[HSE06-D3(BJ)//r2SCAN+rVV10] amorphous SiO2 with 4.1 F per nm², etch step (*O)3SiF + HCl(g) → (*O)2SiClF + *OH (HCl breaking the Si-O back bond), at the Si that starts bonded to F at 1.56, O at 1.61, O at 1.62 and O at 1.64 Å, whose 1.64 Å bond breaks, 1.45 nm² cell (remark: not checked against measurements; one patch of a glass that a learned potential made; one site of one small amorphous model; the surface is metastable, as it has a lower form): adsorption energy before reaction (negative if bound) = -0.31 eV, reaction energy (from the separated reactants to the product) = -0.73 eV, reaction energy (from the separated reactants to the product, at the best site found) = -0.86 eV